Simulation summary

Cmcm TiSi2(010) on R-3c ScBO3(10-14) was studied in r²SCAN+rVV10, where its closest atomic contact across the interface equals 2.00 Å and its potential step due to the interface dipole equals 0.842 eV.

Fm-3m NaBr(100) on Fd-3m ZnAl2O4(100) was studied in r²SCAN+rVV10, where its closest atomic contact across the interface equals 2.17 Å and its potential step due to the interface dipole equals -1.53 eV.

a film of TmMg(110) on AlN(112̄0) was studied in r²SCAN+rVV10, where its closest atomic contact across the interface equals 2.23 Å and its potential step due to the interface dipole equals 0.313 eV.

Within r²SCAN+rVV10, a film of hexagonal NbN(101̄0) on SrO(100) is found to have a closest atomic contact across the interface of 2.85 Å and a potential step due to the interface dipole of 1.63 eV.

Within r²SCAN+rVV10, R-3m Sb(01-15) on Fm-3m CaO(100) is found to have a closest atomic contact across the interface of 3.22 Å and a potential step due to the interface dipole of 0.540 eV.

a film of Au(100) on PbCl₂(100), fit 3 was studied in r²SCAN+rVV10, where its closest atomic contact across the interface equals 2.63 Å and its potential step due to the interface dipole equals -0.262 eV.

a film of CaF₂(111) on Si(111) was studied in r²SCAN+rVV10, where its closest atomic contact across the interface equals 3.35 Å.

Within r²SCAN+rVV10, a film of Au(100) on FeF₂(001) is found to have a closest atomic contact across the interface of 2.64 Å and a potential step due to the interface dipole of 1.48 eV.